First-principles data

HSE06 predicts that a Zr interstitial defect in Si (charge +1, spin 3/2, about Td symmetry, nucleus: Si with 4 Si at 2.35 to 2.36 Å, 8.06 Å from the atom with the most spin, mean of 24 alike) (remark: the isotropic part lacks core polarization) has an isotropic hyperfine interaction with the ²⁹Si nucleus of -2.08 MHz and an anisotropic ²⁹Si hyperfine constant b (A∥ = a + 2b) of -0.07 MHz.
DD-PBE0 on HSE06 geometries predicts that a Cl atom occupying a C lattice site in 3C-SiC (F4̄3m, No. 216) (3C polytype, charge +2, spin 1/2, about Td symmetry, nucleus: Si with 4 C at 1.87 to 1.90 Å, 3.13 Å from the atom with the most spin, mean of 12 alike) (remark: the cell is far too small for this state; the isotropic part lacks core polarization) has an isotropic hyperfine interaction with the ²⁹Si nucleus of -1.09 MHz and an anisotropic ²⁹Si hyperfine constant b (A∥ = a + 2b) of -0.73 MHz.